| Crystal | Case | Theory | Remark | sum of the lowest formation energy and the long-range migration barrier, charge +1 [eV] |
|---|---|---|---|---|
| interstitial H in amorphous In-Ga-Zn oxide (In:Ga:Zn = 1:3:2) | 168-atom sample no. 3, Fermi level at the conduction band minimum, against ½H2 | DD-PBE0 | a learned potential made the glass; the activation energy is too high, to judge by measurements | 1.07 |
| H_i defect in amorphous In-W-Zn oxide, cation ratio In:W:Zn = 3:1:2 | mean across samples, E$_{F}$ at CBM, reservoir ½H$_{2}$ | DFT (r2SCAN) | a learned potential made the glass; the activation energy is too high, to judge by measurements on In-Ga-Zn oxides | 0.41 |
| hydrogen interstitial in a-SnO$_{2}$ | number of atoms: 156, sample index: 4, Fermi level: CBM, reference: ½H$_{2}$ | DFT (r2SCAN) | a learned potential made the glass; the activation energy is too high, to judge by measurements on In-Ga-Zn oxides | -0.77 |
| H_i defect in amorphous In-Ga-Zn oxide, cation ratio In:Ga:Zn = 5:1:6 | number of atoms: 162, sample index: 6, Fermi level: CBM, reference: ½H$_{2}$ | DD-PBE0 | a learned potential made the glass; the activation energy is too high, to judge by measurements | 0.29 |
| low-density a-InGaZnO$_{4}$ (4.75 g/cm³) with interstitial H | mean across samples, E$_{F}$ at CBM, reservoir ½H$_{2}$ | hybrid DFT (HSE06) | a learned potential made the glass; the activation energy is too high, to judge by measurements | 0.49 |